Simulation summary

crystal & symmetry & system & theory & remark & result \\
\hline
PbIn2SrCl6 & R3 & - & TASK & - & calculated E_gap 4.71 eV \\
Ga2B6N5P3 & P3m1 & on the lattice of Al2B6N5P3 & r²SCAN & - & average distance from each atom to its closest neighbor 1.706 Å; average distance from the Ga site to its first coordination shell 1.873 Å \\
NiPtGe & P4/nmm & - & r²SCAN & - & average DOS within approximately ±0.2 eV of the Fermi level 0.147 states/eV per atom; polarization-averaged intraband plasma energy 3.556 eV; intraband plasma frequency ωp (E ∥ ab) 3.723 eV; c-axis unscreened plasma energy 3.197 eV; direction-averaged resistivity scaling figure of merit (ρ0λ) 28.80 10⁻¹⁶ Ω m²; ρ0λ within the basal plane 26.34 10⁻¹⁶ Ω m² \\
SrTeF6 & C2/m & - & HSE & - & formation enthalpy -2.80 eV per atom \\
ThLi2Rb2O4 & C2/m & +1.5% (010) biaxial strain & r²SCAN+D3(BJ)-ATM & - & static dielectric constant 12.8 \\
Mg2SeTe & P3m1 & [0001]–[1-100] shear strain: +2.25% & mTASK & - & calculated smallest valence-to-conduction band gap at the same k-point 4.598 eV \\
Ga2In2N3Sb & R3m & - & vdW-DF-C09 & - & average DOS within approximately ±0.2 eV of the Fermi level 0.173 states/eV per atom \\
CdPb2SeSTe & Cm & - & MACE-MPA-0 (machine-learned potential) & - & highest zone-center phonon frequency of the computed cell 204.3 cm⁻¹; enthalpy of mixing ΔH_mix from the P3m1 end members Pb2CdSe2Te and Pb2CdS2Te 0.645 meV atom⁻¹ \\
TaLaBa2O6 & C2/m & - & HSE & - & calculated E_gap 5.12 eV \\
RhNb2Si2 & P4/mbm & - & HSE & - & calculated E_gap 0.00 eV \\
NiCuGe4 & R-3m & - & r²SCAN & - & average DOS within approximately ±0.2 eV of the Fermi level 0.325 states/eV per atom \\
Al6Pd4RuCo & I4/mmm & - & BEEF-vdW & - & calculated E_gap 0.00 eV \\
Hf2CN4 & P-3m1 & - & SevenNet-0 (machine-learned potential) & without LO-TO splitting & highest phonon wavenumber at q = 0 (without LO–TO splitting) 2069 cm⁻¹ \\
Ca2Sr2BaO5 & C2/m & - & r²SCAN & - & mean atomic volume 16.6 Å^3/atom \\
LiYTe2 & P3m1 & - & HSE & - & mean atomic volume 31.2 Å^3/atom \\
CoPdCaP2 & F222 & - & r²SCAN+rVV10 & - & net spin moment 0.32 μ_B/atom \\